DFT results

[r²SCAN ΔSCF on r²SCAN+rVV10 geometries] hydroxylated monoclinic HfO2(-111), with 2.3 terminal OH and 2.3 bridging OH per nm², N atom (bonded to H, and to O and 2 Hf of the surface) of intact adsorbed NH, coverage 0.76 per nm² (remark: its lab check passed, but had no case like this): N 1s BE (vs. E_vac of the adsorbate-free surface, one-point calibration to experiment) = 404.44 eV
[r²SCAN ΔSCF on r²SCAN+rVV10 geometries] bare MgO(100), N atom (in a molecule with no bond to the surface; bonded to 2 C and Hf; one of 3 alike) of intact adsorbed HfCp(NMe2)3, coverage 0.71 per nm² (remark: its lab check passed, but had no case like this): N 1s BE (vs. E_vac of the adsorbate-free surface, one-point calibration to experiment) = 402.97 eV
[r²SCAN ΔSCF on r²SCAN+rVV10 geometries] hydroxylated hexagonal La2O3(0001), with 10.0 OH per nm², N atom (in C4H13HfN2O; bonded to 2 C and Hf; accepting an H bond from O; one of 2 alike) of the adsorbed product of the step O-Hf(NMe2)3* + H2O → O-Hf(NMe2)2(OH)* + HNMe2 (earlier: Hf(NMe2)4 binds at O-H and loses NMe2 as HNMe2), coverage 0.83 per nm² (remark: its lab check passed, but had no case like this; one of several forms of this termination; the surface is metastable, as it has a lower form; the product may have lower forms; a little less sure, as it converged slowly): N 1s BE (vs. E_vac of the adsorbate-free surface, one-point calibration to experiment) = 400.92 eV
[HSE06 ΔSCF on r²SCAN+rVV10 geometries] H-terminated Si(100)-(2×1) (one H per dimer atom), N atom (in NO; bonded to O, and to 2 Si of the surface) of reacted NO (inserted into a surface Si-Si bond), adsorption density 0.85 nm⁻² (remark: its lab check passed, but had no case like this; other products may be lower; less sure, as electrons probably drifted into a level that the hole pulls down): N 1s BE (vs. E_vac of the adsorbate-free surface, one-point calibration to experiment) = 403.99 eV